{"formula": "SrLaScSnO6", "sg": "R3", "xc": "PBEsol", "hole effective mass m_h* harmonically averaged over directions [m_e]": 1.451}
{"formula": "orthorhombic La5Si3O", "sg": "Fmmm, no. 69", "case": "Ga-on-Si substitution (GaSi) (9-fold site), 1 in 12", "xc": "r2SCAN", "energy of substitution [eV]": 0.36}
{"formula": "Mg2FeGa3", "sg": "P63/mmc", "case": "(10-10) surface, 4.5 Å film", "xc": "PBEsol", "surface energy [J m⁻²]": 0.94}
{"formula": "tetragonal AlAgSiTe4", "sg": "I-4, no. 82", "case": "neutral Li interstitial (Li_i), 35-atom cell", "xc": "HSE06", "calculated HOMO-LUMO gap [eV]": 0.000}
{"formula": "MgZrSb2", "sg": "P-3m1", "case": "(10-10) surface, 7.1 Å film", "xc": "PBEsol", "surface energy [J m⁻²]": 0.89}
{"formula": "rhombohedral LaBaTe2(10-10) slab", "sg": "R-3m, no. 166", "case": "6.7 Å film", "xc": "r2SCAN", "nearest-neighbor distance averaged over all atoms [angstrom]": 3.230, "separation of the film's two opposite outermost atomic planes [angstrom]": 6.657, "shortest nearest-neighbor distance [angstrom]": 3.126}
{"formula": "orthorhombic Ru6NbTi5(001) slab", "sg": "Immm, no. 71", "case": "6.5 Å film", "xc": "r2SCAN", "nearest-neighbor distance averaged over all atoms [angstrom]": 2.618, "separation of the film's two opposite outermost atomic planes [angstrom]": 4.442, "shortest nearest-neighbor distance [angstrom]": 2.565}
{"formula": "orthorhombic GaIn2BAs4", "sg": "Pmm2, no. 25", "case": "C-on-As substitution (CAs) (next to 2 B), 1 in 16", "xc": "vdW-DF2", "calculated HOMO-LUMO gap [eV]": 0.000}
{"formula": "cubic CmO2(311) slab", "sg": "Fm-3m, no. 225", "case": "9.7 Å film", "xc": "PBEsol+SOC", "largest local magnetic moment (spin contribution) [μB]": 5.818, "largest magnitude of the atomic orbital moment μ_L [μB]": 0.578}
{"formula": "trigonal RhRb3Cl6", "sg": "P-3m1, no. 164", "xc": "MS2", "calculated E_gap [eV]": 2.68}
{"formula": "tetragonal NiFe3Co4", "sg": "P-4m2, no. 115", "xc": "SOGGA", "net magnetization [μB/atom]": 1.82}
{"formula": "boron nitride", "sg": "#216", "case": "copper-on-boron substitution, substitution level 1/27", "xc": "r2SCAN+rVV10", "cell spin magnetic moment [μB]": 2, "largest local magnetic moment (spin contribution) [μB]": 0.631}